RuAl (ruthenium aluminide) (Pm-3m, No. 221), Cu in solid solution, element-rich limits at μ_i = μ_i(pure element) or where a vacancy formation energy reaches zero, other compounds neglected by r²SCAN (remark: this method missed its lab check; this route is in doubt) -> Ru-rich equilibrium activation enthalpy of diffusion via V_Ru, with its most stable site as the zero of energy 3.92 eV, equilibrium activation energy Q for diffusion via Al vacancies in the Ru-rich limit, measured from its lowest-energy site 6.34 eV, equilibrium activation energy Q for diffusion via Ru vacancies in the Al-rich limit, measured from its lowest-energy site 2.50 eV, Al-rich equilibrium activation enthalpy of diffusion via V_Al, with its most stable site as the zero of energy 10.60 eV